{"compound": "Rh(acac)(CO)2/NH3 thermal ALD of Rh on Rh(111) with an additional H2 pulse after the NH3 step of each cycle", "system": "doses: 10 Pa for 2 s then 100 Pa for 10 s then 100 Pa for 10 s, with 5 s purges, acac: acetylacetonate", "method": "a mean-field microkinetic model on r²SCAN+rVV10//rev-vdW-DF2 (worse than guessing on published processes)", "remark": "this model missed its lab check; the model has no sink for the precursor's carbon, so any that stays limits growth; no sign that the precursor is stable; saturation is unsure, as dense layers rebuild the surface; the slab's lower magnetic state isn't used", "ALD window upper limit (scan range 50–400 °C) [°C]": 325}